Crystal & System & Theory & Remark & Result \\
\hline
SiH$_2$Cl adsorbate on CoSi$_2$(111) (Si termination) precovered with diisopropyl-diazabutadiene at 0.7 nm⁻² & 1.49 nm² cell, iPr-dad: 1,4-diisopropyl-1,4-diazabutadiene & rev-vdW-DF2 & - & sum of net atomic Bader charges over the adsorbate -0.12 e; work-function difference between the surface with and without the adsorbate 0.30 eV; ω$_{max}$ of the adsorbate (harmonic) 2074 cm^-1 \\
vacancy on the Ga site near the interface of Al$_2$O$_3$ and As-terminated In$_{0.5}$Ga$_{0.5}$As (001) & In$_{0.5}$Ga$_{0.5}$As side of interface 1 (upper As-terminated (001) face, against Al$_2$O$_3$), 2.4 Å deep, coordinated by 4 As & HSE06 hybrid DFT & one site in one model; the defect moves or rebonds away from this site; includes a wider rearrangement of the stack; not converged with the cell's size; this method missed its lab check; includes rebonding & ΔQ = (Σ m$_i$ ΔR_i²)^½ between charge states +1 and -1 37.7 amu^½ Å \\